Calculations on GaAl3AsSb3 (R3m, No. 160) (uniaxially strained by +3% along [1-100]) with r2SCAN yield a volume per atom of 28.1 A^3/atom.

Calculations on InBi (P4/nmm, No. 129) (ε_biax = +2.4% in the (001) plane) with rev-vdW-DF2 (remark: without LO-TO splitting) yield a highest-frequency Γ mode without LO–TO splitting of 104 cm-1.

Calculations on MoPd6Zn (P4/mmm, No. 123) with r2SCAN yield a volume per atom of 14.7 A^3/atom.

Calculations on Ta4NbVN6 (P-6) with r2SCAN yield a density of electronic states g(E) within roughly 0.4 eV on either side of the Fermi level of 0.173 states/eV per atom.